Simulation summary

Q: What does MS2 give for AgCuGa (I4mm)?
A: The D(E) averaged from about 0.2 eV below to about 0.2 eV above EF is 0.236 states/eV per atom and the average vF is 11.41 10⁵ m/s.